orthorhombic UFe₂SiC [Cmcm, No. 63] / DFT-PBEsol / ρ: 10.37 g/cm³ / total density of states (TDOS) at E_F: 1.25 per eV per atom
Fe2P-type Pt₂Ge / DFT-r2SCAN / ρ: 16.55 g/cm³ / energy above the convex hull of competing phases: 67 meV atom⁻¹ / cohesion energy: 5.42 eV/atom / total density of states (TDOS) at E_F: 0.18 per eV per atom
hexagonal ScPdZn [P-62m, No. 189] / DFT-r2SCAN / ρ: 7.03 g/cm³ / energy above the convex hull of competing phases: 30 meV atom⁻¹ / cohesion energy: 3.91 eV/atom / total density of states (TDOS) at E_F: 0.75 per eV per atom
orthorhombic BiSBr [Pnma, No. 62] / PBE+D3 / ρ: 5.93 g/cm³ [experiment: density = 6.83 g/cm³ (298 K, X-ray)]
hexagonal HfTe [P-6m2, No. 187] / DFT-PBEsol / ρ: 11.21 g/cm³ / total density of states (TDOS) at E_F: 0.08 per eV per atom
orthorhombic NiTa₂S₅ [Cmcm, No. 63] / DFT-PBE / ρ: 5.32 g/cm³ / energy above the convex hull of competing phases: -29 meV atom⁻¹ / cohesion energy: 5.49 eV/atom / total density of states (TDOS) at E_F: 0.19 per eV per atom
cubic LiTcNiSi [F-43m, No. 216] / DFT-r2SCAN / ρ: 6.97 g/cm³ / cohesion energy: 4.58 eV/atom / total density of states (TDOS) at E_F: 0.63 per eV per atom
monoclinic CaBO₂(OH) [P2₁, No. 4] / DFT-r2SCAN / ρ: 2.58 g/cm³ / energy above the convex hull of competing phases: 8 meV atom⁻¹ / cohesion energy: 5.76 eV/atom
tetragonal RbPtTl [P4/nmm, No. 129] / DFT-r2SCAN / ρ: 7.47 g/cm³ / energy above the convex hull of competing phases: 69 meV atom⁻¹ / total density of states (TDOS) at E_F: 0.32 per eV per atom
trigonal KNaSO₄ [P3m1, No. 156] / DFT-r2SCAN / ρ: 2.73 g/cm³ / energy above the convex hull of competing phases: 15 meV atom⁻¹ / cohesion energy: 4.30 eV/atom
orthorhombic AlSe [Pnnm, No. 58] / DFT-r2SCAN / ρ: 3.30 g/cm³ / energy above the convex hull of competing phases: 76 meV atom⁻¹ / cohesion energy: 3.82 eV/atom
orthorhombic BaMo₂As₂ [Amm2, No. 38] / r2SCAN+rVV10 / ρ: 6.18 g/cm³ / energy above the convex hull of competing phases: 32 meV atom⁻¹ / cohesion energy: 4.75 eV/atom / total density of states (TDOS) at E_F: 0.52 per eV per atom
monoclinic ZrO₂ / vdW-DF3-opt2 / ρ: 5.80 g/cm³ / energy above the convex hull of competing phases: -358 meV atom⁻¹ [experiment: density = 5.65 g/cm³ (monoclinic)]
WSeS [P-3m1] / r2SCAN+rVV10 / ρ: 8.43 g/cm³ / energy above the convex hull of competing phases: 11 meV atom⁻¹ / cohesion energy: 5.48 eV/atom
tetragonal Ba₂OTe [P4/nmm, No. 129] / r2SCAN+rVV10 / ρ: 5.47 g/cm³ / energy above the convex hull of competing phases: -47 meV atom⁻¹ / cohesion energy: 4.97 eV/atom
tetragonal K₂TlClF₄ [P4/mmm, No. 123] / DFT-r2SCAN / ρ: 4.61 g/cm³ / energy above the convex hull of competing phases: 49 meV atom⁻¹ / cohesion energy: 3.42 eV/atom